First-principles data

When SrCaAgAu (F-43m, #216) is calculated with r²SCAN, the interband ε2 (0.5 eV) is 26, the interband ε2 (0.75 eV) is 6.4, the interband ε2 (1 eV) is 3.4, the interband ε2 (1.25 eV) is 3.2, the interband ε2 (1.5 eV) is 3.6 and the interband ε2 (2 eV) is 6.8.